First-principles data

## ScHfRhCo [F4̄3m, no. 216]
DFT (PBEsol) results
formation energy from the elements: -0.64 eV per atom

## Ca2AuGa [Amm2]
PET-OMAD-S (machine-learned potential) results
G_VRH: 16.17 GPa
E_VRH: 42.98 GPa
Poisson's ratio νH in the Hill approximation: 0.329
longitudinal sound speed in the polycrystalline material: 3.323 km/s
polycrystalline transverse sound velocity: 1.677 km/s
ΘD (elastic): 191.3 K

## TaCoNi2 [I-4m2]
MS-PBEl results
remark: doubtful: it includes the strain energy of another functional's geometry
formation energy from the elements: -0.26 eV per atom

## ordered Hf₀.₂Zr₀.₄Ti₀.₄N [Immm, no. 71], (001) slab, 15.6 Å thin film
WC results
remark: doubtful: it includes the strain energy of another functional's geometry
surface energy per unit area: 3.06 J m-2

## ordered In₀.₁₂₅Al₀.₁₂₅Ga₀.₇₅Sb [Pm, no. 6], small pair separation
TPSSh results
computed largest gap near EF: 0.652 eV
computed gap between the highest occupied and lowest unoccupied levels: 0.652 eV

## NbWS₂Se₂ [Cm, no. 8], substitutional arsenic impurity at the sulfur site (site 3 of 4), site fraction 1/8
DFT (r2SCAN) results
average DOS within approximately ±0.4 eV of the Fermi level: 0.424 states/eV per atom

## orthorhombic CaTiO₃ [Pnma, no. 62], substitutional copper impurity at the calcium site, site fraction 1/8
hybrid DFT (HSE06) results
remark: doubtful
computed largest gap near EF: 3.143 eV
experiment: undoped CaTiO3 (Pnma): band gap 3.5 eV (approximate value)

## Cs₂KRhCl₆ [Fm3̄m, no. 225], (110) slab, 11.2 Å thin film
DFT (PBEsol) results
surface energy per unit area: 0.21 J m-2